Calculated properties

Within r²SCAN, Sr2PdZn7 (No. 115) is found to have an interband part of Im ε(ω) at a photon energy of 0.5 eV of 91, an interband part of Im ε(ω) at a photon energy of 0.75 eV of 54, an interband part of Im ε(ω) at a photon energy of 1 eV of 39, an interband part of Im ε(ω) at a photon energy of 1.25 eV of 29, an interband part of Im ε(ω) at a photon energy of 1.5 eV of 19 and an interband part of Im ε(ω) at a photon energy of 2 eV of 11. NbRuIrZn (F-43m) was studied in r²SCAN, where its interband part of Im ε(ω) at a photon energy of 3 eV equals 45 and its interband part of Im ε(ω) at a photon energy of 5 eV equals 12. Within r²SCAN, AuCu3-type TbTl3 is found to have an interband part of Im ε(ω) at a photon energy of 0.5 eV of 135, an interband part of Im ε(ω) at a photon energy of 0.75 eV of 52, an interband part of Im ε(ω) at a photon energy of 1 eV of 41, an interband part of Im ε(ω) at a photon energy of 1.25 eV of 34, an interband part of Im ε(ω) at a photon energy of 1.5 eV of 28 and an interband part of Im ε(ω) at a photon energy of 2 eV of 18. Within r2SCAN+rVV10, La2AsSe (No. 141) is found to have an interband part of Im ε(ω) at a photon energy of 3 eV of 4.8 and an interband part of Im ε(ω) at a photon energy of 5 eV of 7.2. Within r²SCAN, Dy3Zn11 (No. 71) is found to have an interband part of Im ε(ω) at a photon energy of 0.5 eV of 78, an interband part of Im ε(ω) at a photon energy of 0.75 eV of 44, an interband part of Im ε(ω) at a photon energy of 1 eV of 32, an interband part of Im ε(ω) at a photon energy of 1.25 eV of 35, an interband part of Im ε(ω) at a photon energy of 1.5 eV of 32 and an interband part of Im ε(ω) at a photon energy of 2 eV of 19. Within r²SCAN, Sc4PtCu2Zn (No. 166) is found to have an interband part of Im ε(ω) at a photon energy of 0.5 eV of 90, an interband part of Im ε(ω) at a photon energy of 0.75 eV of 44, an interband part of Im ε(ω) at a photon energy of 1 eV of 23, an interband part of Im ε(ω) at a photon energy of 1.25 eV of 15, an interband part of Im ε(ω) at a photon energy of 1.5 eV of 12 and an interband part of Im ε(ω) at a photon energy of 2 eV of 8.6. MgCoSi (No. 129) was studied in r²SCAN, where its interband part of Im ε(ω) at a photon energy of 3 eV equals 10 and its interband part of Im ε(ω) at a photon energy of 5 eV equals 8.2. Within r²SCAN, V2Pt (No. 69) is found to have an interband part of Im ε(ω) at a photon energy of 3 eV of 28 and an interband part of Im ε(ω) at a photon energy of 5 eV of 7.5. Mg6PtZn5 (No. 10) was studied in r²SCAN, where its interband part of Im ε(ω) at a photon energy of 0.5 eV equals 151, its interband part of Im ε(ω) at a photon energy of 0.75 eV equals 92, its interband part of Im ε(ω) at a photon energy of 1 eV equals 64, its interband part of Im ε(ω) at a photon energy of 1.25 eV equals 52, its interband part of Im ε(ω) at a photon energy of 1.5 eV equals 35 and its interband part of Im ε(ω) at a photon energy of 2 eV equals 15. Within r²SCAN, BaMg2Ag2 (No. 139) is found to have an interband part of Im ε(ω) at a photon energy of 0.5 eV of 78, an interband part of Im ε(ω) at a photon energy of 0.75 eV of 50, an interband part of Im ε(ω) at a photon energy of 1 eV of 33, an interband part of Im ε(ω) at a photon energy of 1.25 eV of 23, an interband part of Im ε(ω) at a photon energy of 1.5 eV of 18 and an interband part of Im ε(ω) at a photon energy of 2 eV of 9.7. Within r²SCAN, Zr5Ru4Pt (No. 123) is found to have an interband part of Im ε(ω) at a photon energy of 3 eV of 18 and an interband part of Im ε(ω) at a photon energy of 5 eV of 14. Within r²SCAN, ScHfZnAl (No. 99) is found to have an interband part of Im ε(ω) at a photon energy of 0.5 eV of 43, an interband part of Im ε(ω) at a photon energy of 0.75 eV of 28, an interband part of Im ε(ω) at a photon energy of 1 eV of 25, an interband part of Im ε(ω) at a photon energy of 1.25 eV of 30, an interband part of Im ε(ω) at a photon energy of 1.5 eV of 32 and an interband part of Im ε(ω) at a photon energy of 2 eV of 25. Within r²SCAN, BaIn2Ga4 (No. 71) is found to have an interband part of Im ε(ω) at a photon energy of 0.5 eV of 24, an interband part of Im ε(ω) at a photon energy of 0.75 eV of 23, an interband part of Im ε(ω) at a photon energy of 1 eV of 35, an interband part of Im ε(ω) at a photon energy of 1.25 eV of 40, an interband part of Im ε(ω) at a photon energy of 1.5 eV of 35 and an interband part of Im ε(ω) at a photon energy of 2 eV of 33. Zr2Pd4GaAl (No. 164) was studied in r²SCAN, where its interband part of Im ε(ω) at a photon energy of 0.5 eV equals 27, its interband part of Im ε(ω) at a photon energy of 0.75 eV equals 31, its interband part of Im ε(ω) at a photon energy of 1 eV equals 21, its interband part of Im ε(ω) at a photon energy of 1.25 eV equals 13, its interband part of Im ε(ω) at a photon energy of 1.5 eV equals 11 and its interband part of Im ε(ω) at a photon energy of 2 eV equals 10. BaScGa2 (No. 123) was studied in r²SCAN, where its interband part of Im ε(ω) at a photon energy of 0.5 eV equals 21, its interband part of Im ε(ω) at a photon energy of 0.75 eV equals 13, its interband part of Im ε(ω) at a photon energy of 1 eV equals 14, its interband part of Im ε(ω) at a photon energy of 1.25 eV equals 16, its interband part of Im ε(ω) at a photon energy of 1.5 eV equals 21 and its interband part of Im ε(ω) at a photon energy of 2 eV equals 23. Within r²SCAN, U2Co2Al (No. 127) is found to have an interband part of Im ε(ω) at a photon energy of 3 eV of 19 and an interband part of Im ε(ω) at a photon energy of 5 eV of 11. Within r²SCAN, Zr2NbSn (No. 123) is found to have an interband part of Im ε(ω) at a photon energy of 0.5 eV of 48, an interband part of Im ε(ω) at a photon energy of 0.75 eV of 41, an interband part of Im ε(ω) at a photon energy of 1 eV of 31, an interband part of Im ε(ω) at a photon energy of 1.25 eV of 34, an interband part of Im ε(ω) at a photon energy of 1.5 eV of 28 and an interband part of Im ε(ω) at a photon energy of 2 eV of 22. Within r²SCAN, Y3Au4 (No. 148) is found to have an interband part of Im ε(ω) at a photon energy of 3 eV of 6.0 and an interband part of Im ε(ω) at a photon energy of 5 eV of 7.4. Within r²SCAN, Sc2Pd3Ag4 (No. 12) is found to have an interband part of Im ε(ω) at a photon energy of 0.5 eV of 61, an interband part of Im ε(ω) at a photon energy of 0.75 eV of 32, an interband part of Im ε(ω) at a photon energy of 1 eV of 25, an interband part of Im ε(ω) at a photon energy of 1.25 eV of 18, an interband part of Im ε(ω) at a photon energy of 1.5 eV of 12 and an interband part of Im ε(ω) at a photon energy of 2 eV of 15. Within r2SCAN+rVV10, AuSnTe4 (No. 10) is found to have an interband part of Im ε(ω) at a photon energy of 0.5 eV of 16, an interband part of Im ε(ω) at a photon energy of 0.75 eV of 16, an interband part of Im ε(ω) at a photon energy of 1 eV of 17, an interband part of Im ε(ω) at a photon energy of 1.25 eV of 20, an interband part of Im ε(ω) at a photon energy of 1.5 eV of 20 and an interband part of Im ε(ω) at a photon energy of 2 eV of 14. MgHf5Zn6 (No. 71) was studied in r²SCAN, where its interband part of Im ε(ω) at a photon energy of 3 eV equals 15 and its interband part of Im ε(ω) at a photon energy of 5 eV equals 6.3. TaCoNi4 (No. 216) was studied in r²SCAN, where its interband part of Im ε(ω) at a photon energy of 0.5 eV equals 107, its interband part of Im ε(ω) at a photon energy of 0.75 eV equals 105, its interband part of Im ε(ω) at a photon energy of 1 eV equals 62, its interband part of Im ε(ω) at a photon energy of 1.25 eV equals 44, its interband part of Im ε(ω) at a photon energy of 1.5 eV equals 38 and its interband part of Im ε(ω) at a photon energy of 2 eV equals 22. Sc4GaSiN2 (P-6m2) was studied in r²SCAN, where its interband part of Im ε(ω) at a photon energy of 0.5 eV equals 25, its interband part of Im ε(ω) at a photon energy of 0.75 eV equals 18, its interband part of Im ε(ω) at a photon energy of 1 eV equals 22, its interband part of Im ε(ω) at a photon energy of 1.25 eV equals 44, its interband part of Im ε(ω) at a photon energy of 1.5 eV equals 20 and its interband part of Im ε(ω) at a photon energy of 2 eV equals 12. Within r²SCAN, Y3PtZn3Ge2 (No. 189) is found to have an interband part of Im ε(ω) at a photon energy of 0.5 eV of 15, an interband part of Im ε(ω) at a photon energy of 0.75 eV of 31, an interband part of Im ε(ω) at a photon energy of 1 eV of 26, an interband part of Im ε(ω) at a photon energy of 1.25 eV of 22, an interband part of Im ε(ω) at a photon energy of 1.5 eV of 17 and an interband part of Im ε(ω) at a photon energy of 2 eV of 19. Within r²SCAN, BaPt3Ge2 (No. 12) is found to have an interband part of Im ε(ω) at a photon energy of 0.5 eV of 81, an interband part of Im ε(ω) at a photon energy of 0.75 eV of 52, an interband part of Im ε(ω) at a photon energy of 1 eV of 39, an interband part of Im ε(ω) at a photon energy of 1.25 eV of 25, an interband part of Im ε(ω) at a photon energy of 1.5 eV of 20 and an interband part of Im ε(ω) at a photon energy of 2 eV of 13. Within r²SCAN, Zr6SnBi (No. 38) is found to have an interband part of Im ε(ω) at a photon energy of 3 eV of 15 and an interband part of Im ε(ω) at a photon energy of 5 eV of 11. Ga4Bi (Imma) was studied in r²SCAN, where its interband part of Im ε(ω) at a photon energy of 3 eV equals 10 and its interband part of Im ε(ω) at a photon energy of 5 eV equals 2.3. Within r2SCAN+rVV10, AgSn2SbSe4 (No. 10) is found to have an interband part of Im ε(ω) at a photon energy of 0.5 eV of 25, an interband part of Im ε(ω) at a photon energy of 0.75 eV of 37, an interband part of Im ε(ω) at a photon energy of 1 eV of 43, an interband part of Im ε(ω) at a photon energy of 1.25 eV of 43, an interband part of Im ε(ω) at a photon energy of 1.5 eV of 43 and an interband part of Im ε(ω) at a photon energy of 2 eV of 26. Within r²SCAN, PdPtCuAl (No. 216) is found to have an interband part of Im ε(ω) at a photon energy of 3 eV of 8.4 and an interband part of Im ε(ω) at a photon energy of 5 eV of 5.0. Within r²SCAN, famatinite-type Cu3AsSe4 is found to have an interband part of Im ε(ω) at a photon energy of 3 eV of 8.9 and an interband part of Im ε(ω) at a photon energy of 5 eV of 4.7. Sc3Pd2Zn (No. 123) was studied in r²SCAN, where its interband part of Im ε(ω) at a photon energy of 3 eV equals 6.9 and its interband part of Im ε(ω) at a photon energy of 5 eV equals 13. Within r²SCAN, SrCa2 (No. 164) is found to have an interband part of Im ε(ω) at a photon energy of 0.5 eV of 58, an interband part of Im ε(ω) at a photon energy of 0.75 eV of 33, an interband part of Im ε(ω) at a photon energy of 1 eV of 20, an interband part of Im ε(ω) at a photon energy of 1.25 eV of 16, an interband part of Im ε(ω) at a photon energy of 1.5 eV of 12 and an interband part of Im ε(ω) at a photon energy of 2 eV of 4.0.